Calculated properties

trigonal Cd₂ZnS₂Te [P3m1] by HSE => calculated width of the largest electronic gap close to EF 0.549 eV, calculated E_LUMO − E_HOMO 0.549 eV
(100)-oriented orthorhombic Ag₃PSe₄ surface [Pmn2₁], film 11.8 angstroms in thickness by HSE => E_vac − E_VBM 5.95 eV
(101)-oriented tetragonal YTi₂Rh₃ surface [P4/mmm], film 8.8 angstroms in thickness by DFT-LDA => E_vac − EF 3.91 eV
(10-10)-oriented trigonal CdZn₂S₃ surface [P31m], film 11.7 angstroms in thickness by HSE => avg. NN distance rNN 2.344 Å, vertical distance between the film's topmost and bottommost nuclei 10.12 Å, closest atom–atom distance 2.261 Å